## cubic elemental silicon (Si) in #227, substitutional Pt on the Si site at the interstitial-type Frank partial dislocation, Burgers vector 1/3⟨111⟩, line along ⟨110⟩, fault plane (111), core structure: 5/7 ring, with every atom fourfold, one defect per 15.4 Å of line
dielectric-dependent r2SCAN hybrid on r2SCAN geometries results
remark: the same calculation in r2SCAN missed its lab check
Eb to the dislocation (q = 0, Eb > 0 attractive): 1.43 eV

## cubic iridium (Ir) in #225, Au_Ir at the 60° 1/2⟨110⟩ dislocation, b = 1/2⟨110⟩, line direction ⟨110⟩, slip plane (111), defect spacing of 8.1 Å along the line
r2SCAN on PBEsol geometries results
remark: this method missed its lab check in other metals
defect–dislocation interaction energy, with attraction counted as positive: 0.81 eV

## hexagonal gallium(III) nitride (GaN) in #186, silicon on the gallium sublattice at a threading edge dislocation with b = 1/3⟨11-20⟩, Burgers vector 1/3⟨11-20⟩, line along [0001], glide plane (1-100), core structure: 5/7 ring, one defect per 10.4 Å of line
HSE06 on r2SCAN geometries results
remark: the same calculation in r2SCAN missed its lab check in Si
segregation energy to the dislocation with EF at VBM + 1.6 eV, sign chosen so that positive means attraction: 0.83 eV
segregation energy to the dislocation with EF at VBM + 2.8 eV, sign chosen so that positive means attraction: 2.22 eV

## hexagonal cobalt metal (Co) in #194, B interstitial at a basal ⟨a⟩ edge dislocation, 1/3⟨11-20⟩(0001) slip system, line direction ξ = ⟨1-100⟩, 1 defect per 8.7 Å of line length
r2SCAN on RPBE geometries results
remark: this method missed its lab check in other metals; this method wrongly puts fcc cobalt below hcp
defect–dislocation interaction energy, with attraction counted as positive: 0.50 eV

## cubic germanium (Ge) in #227, substitutional Hf on the Ge site at the 30° Shockley partial dislocation, Burgers vector 1/6⟨112⟩, line along ⟨110⟩, glide plane (111), core structure: glide set, with its core atoms paired along the line, one defect per 16.1 Å of line
r²SCAN results
remark: this method missed its lab check in Si
segregation energy to the dislocation with EF at VBM + 0.09 eV, sign chosen so that positive means attraction: 1.05 eV
segregation energy to the dislocation with EF at VBM + 0.23 eV, sign chosen so that positive means attraction: 1.05 eV

## cubic gallium(III) arsenide (GaAs) in #216, H_i at the As-terminated core of the 90° Shockley partial, Burgers vector 1/6⟨112⟩, line along ⟨110⟩, glide plane (111), core structure: glide set, with the double-period reconstruction, one defect per 16.0 Å of line
dielectric-dependent r2SCAN hybrid on r2SCAN geometries results
remark: the same calculation in r2SCAN missed its lab check in Si; includes the potential of a charged line, which depends on the cell
defect–dislocation binding energy at midgap EF, q = -1 at the core and q = +1 in the bulk, positive for attraction: 1.35 eV

## W in Im-3m, W vacancy at the 1/2⟨111⟩ 71° mixed dislocation, Burgers vector 1/2⟨111⟩, line along ⟨111⟩, glide plane (110), one defect per 8.2 Å of line
PBEsol results
remark: the same calculation in r2SCAN missed its lab check
defect–dislocation interaction energy, with attraction counted as positive: 2.12 eV

## hexagonal carborundum (SiC) in #186, P substituting for Si at the C-core basal-plane 30° Shockley partial, 4H polytype, Burgers vector 1/3⟨1-100⟩, line along ⟨11-20⟩, glide plane (0001), core structure: glide set, with its core atoms paired along the line, one defect per 12.3 Å of line
dielectric-dependent r2SCAN hybrid on r2SCAN geometries results
remark: the same calculation in r2SCAN missed its lab check in Si
Eb to the dislocation (q = +1, Eb > 0 attractive): 0.31 eV